First-principles data

crystal & system & functional & remark & ionisation potential averaged over the two faces [eV] & E$_{vac}$ − E$_{CBM}$ averaged over both faces [eV] & computed band-gap energy (counting any surface states) [eV] \\
\hline
unsupported 5-cation-layer HfO$_2$ ($\bar{1}$11) slab cleaved from the monoclinic P21/c phase & 4 O replaced by NH on each surface per 44 Å² cell & one-shot HSE06 on r2SCAN+rVV10 orbitals and geometries & not checked against measurements; sensitive to the arrangement of H; the k-mesh can miss a band edge & 5.41 & 0.83 & 4.58 \\
unsupported (110) nanosheet comprising 6 cationic layers of orthorhombic Pca21-ZrO$_2$ & polar c axis, bare surfaces & one-shot HSE06 on r2SCAN+rVV10 orbitals and geometries & not checked against measurements; the k-mesh can miss a band edge & 6.61 & 1.41 & 5.19 \\